Within DFT-PBE, ZrSi6C4Ge3 in R3m, rhombohedral is found to have a formation energy of 0.08 eV atom⁻¹.

Experimentally, unstrained SiO2 (quartz, P3121) has a band gap of 9.0 eV (approximate). β-quartz SiO2 (-2% biaxial strain in the (0001) plane) was studied in HSE06@PBE, where its calculated E_g equals 7.45 eV.

TiWRuPt in P4mm was studied in PET-OMat-S (machine-learned potential), where its formation energy equals -0.32 eV atom⁻¹.

Within PBE+D3(BJ), SnCl4 in P2/c, monoclinic (+2.4% biaxial strain in the (001) plane, other dimensions held) is found to have an average electron effective mass of 0.83 m_e.

ordered Ge0.125Si0.875 in R3m, rhombohedral (-2.25% biaxial strain in the (0001) plane, other dimensions held) was studied in DFT-PBEsol (remark: doubtful: the gap is so narrow that the bands may be inverted), where its hole effective mass (harmonic mean over directions) equals 0.208 m_e.

AlTc2 in I4/mmm, tetragonal (-1.5% uniaxial strain along [001]) was studied in DFT-r2SCAN, where its volume per atom equals 13.8 A^3/atom.

IrCo5 in Cmmm (-1% uniaxial strain along [100]) was studied in MACE-MPA-0 (machine-learned potential), where its strain energy E_s equals 0.798 meV atom⁻¹ and its uniaxial stress (tension positive) equals -2.148 GPa.

Within DFT (LDA), VTaSe5 in Pmma, orthorhombic is found to have a density ρ of 6.381 g/cm^3, an average distance from each atom to its closest neighbor of 2.403 Å, an a of 8.751 Å, a b lattice parameter of 4.830 Å, a cell parameter along the c axis of 7.717 Å and an average distance from the Se site to its first coordination shell of 2.466 Å.

Within DFT-PBE, RuOsB4 in Pmm2, orthorhombic (+1% biaxial strain in the (001) plane) is found to have a calculated E_g of 0.00 eV.

Within r2SCAN+rVV10, ordered Ga0.75Al0.25P in R3m, rhombohedral (at 6 GPa) is found to have a hole effective mass (harmonic mean over directions) of 0.298 m_e.

Within DFT-PBE, Mo2Hf2C3 in R3m, rhombohedral (+2% biaxial strain in the (11-20) plane) is found to have a strain perpendicular to the (11-20) plane of -1.400 %.

ordered W0.5Mo0.5Al5 in P312, trigonal (-0.75% uniaxial strain along [1-100]) was studied in EAM (force field), where its volume per atom equals 16.9 A^3/atom.